{"formula": "monoclinic GaIr2", "sg": "P2/m", "xc": "DFT (r2SCAN)", "DOS at E_F [per eV per atom]": 0.44}
{"formula": "orthorhombic AlO4Sb", "sg": "Pnc2", "xc": "DFT (r2SCAN)", "average volume per atom [A^3/atom]": 10}